HSE06+D3(BJ)//r2SCAN+rVV10 run on Bi_4/H:Si(100)-(2×1), each dimer atom singly H-capped, most stable configuration found, no reaction with the surface (remark: the same calculation in r2SCAN+rVV10 missed its lab check) finished: per-atom atomization energy of the supported cluster, to free atoms and the bare surface = 2.28 eV, binding energy relative to separate adsorbed clusters of 2 and 2 atoms (positive if bound) = 3.30 eV
HSE06+D3(BJ)//r2SCAN+rVV10 run on 2-atom Ag nucleus on a substrate-free MoS2 monolayer with one S vacancy for every 16 top S sites, most stable configuration found, no reaction with the surface (remark: the same calculation in r2SCAN+rVV10 missed its lab check; a much lower form may have been missed; the flat form isn't level) finished: per-atom atomization energy of the supported cluster, to free atoms and the bare surface = 2.05 eV